Computed values

Q: What does r²SCAN0 give for Ba3PbW2O6F8 (P1)?
A: The calculated electronic band gap is 5.85 eV.

Task: estimate the WC result for cubic GeTe (Fm-3m) (at 4 GPa) (remark: doubtful: so small a gap may close between the k-points).
Answer: calculated electronic band gap 0.09 eV
Measurements on GeTe (amorphous) at ambient pressure find an optical gap of 0.7 eV (amorphous).

Q: What does HSE06 give for the Cu-Ir compound CuIr7 (Fm-3m) (-1% biaxial strain in the (001) plane)?
A: The calculated electronic band gap is 0.00 eV.

Task: estimate the HSE06 result for Hf3C2 (hafnium carbide) (P4/mbm) (on the lattice of Hf3B2).
Answer: calculated electronic band gap 0.00 eV

Q: What does HSE06 give for In2Ga3P4As (Cm) (-1% uniaxial strain along [100])?
A: The calculated electronic band gap is 1.75 eV.

Task: estimate the HSE06 result for CaRhAs (calcium rhodium arsenide) (P213) (at 6 GPa).
Answer: calculated electronic band gap 0.00 eV

Task: estimate the r²SCAN0 result for C16Co2F24S8 (P-1).
Answer: calculated electronic band gap 2.40 eV

Q: What does r²SCAN give for the Hf-Nb-Pt compound Hf3Nb3Pt2 (Pmm2)?
A: The calculated electronic band gap is 0.00 eV.

Q: What does rMS-RPBEl give for the La-Mg-Ga compound LaMg5Ga2 (Immm)?
A: The calculated electronic band gap is 0.00 eV.

Q: What does evGW0@r²SCAN give for Y2InGaAl3N7 (Cm)?
A: The calculated electronic band gap is 2.80 eV.

Task: estimate the HSE06 result for zinc-blende CoN.
Answer: calculated electronic band gap 0.00 eV

Q: What does PBEsol+DMFT give for the Ta-Nb-Fe compound Ta4NbFe (C2/m)?
A: The calculated electronic band gap is 0.00 eV.